Computed values

Sr2Pd4SnSb3 (space group P-4m2), neutral O interstitial, 30-atom cell | PBEsol | density of states within about 0.4 eV of the Fermi energy 0.451 states/eV per atom
Pt4S4Se3Te (space group Pm) | HISS | density of states within about 0.4 eV of the Fermi energy 0.048 states/eV per atom
LaRhAsO (space group P4/nmm), Si substitutional on As (Si_As), 1 out of 8 | PBEsol | density of states within about 0.4 eV of the Fermi energy 0.414 states/eV per atom
TiMnCoPt (space group F-43m), Hf substitutional on Ti (Hf_Ti), 1 out of 8 | optPBE-vdW | density of states within about 0.4 eV of the Fermi energy 0.911 states/eV per atom | spin polarization near the Fermi level -15.50 % | net spin magnetisation per cell 41.81 Bohr magnetons | max. atomic spin moment ms 3.526 Bohr magnetons
Sr5Ag2In (space group Fmmm) | r2SCAN+SOC | density of states within about 0.4 eV of the Fermi energy 0.731 states/eV per atom
TaIr2Cu (space group P4/mmm), neutral Ta-on-Cu antisite (Ta_Cu), 32 atoms per supercell | HISS | density of states within about 0.4 eV of the Fermi energy 0.286 states/eV per atom
Sc2VFeO6 (space group P21/c) | PBEsol (remark: doubtful) | density of states within about 0.4 eV of the Fermi energy 0.425 states/eV per atom | spin polarization near the Fermi level -94.86 % | max. atomic spin moment ms 3.409 Bohr magnetons | energy of mixing ΔE_mix (reference states: ScVO3 and ScFeO3, both in space group Pnma) -17.96 meV per atom
Pd2P (space group P31m), neutral vacancy on the Pd sublattice (V_Pd) (4-fold site), 27 atoms per supercell | r2SCAN | density of states within about 0.4 eV of the Fermi energy 0.501 states/eV per atom
HfZrTi2Si8 (space group Pm), W substitutional on Ti (W_Ti) (site 1 of 2), 1 out of 4 | PBEsol | density of states within about 0.4 eV of the Fermi energy 0.367 states/eV per atom
Ti2NAs (space group P63/mmc), Pb substituting for Ti, 1 in 16 | HSE12s | density of states within about 0.4 eV of the Fermi energy 0.323 states/eV per atom
BaCaMn2O5 (space group P4/mmm) | HSE06 (remark: not the ground state) | density of states within about 0.4 eV of the Fermi energy 0.050 states/eV per atom | spin polarization near the Fermi level 100 % | max. atomic spin moment ms 3.460 Bohr magnetons
Pd3NiGa4 (space group R3), Au substitutional on Ni (Au_Ni), 1 out of 4 | HSEsol | density of states within about 0.4 eV of the Fermi energy 0.208 states/eV per atom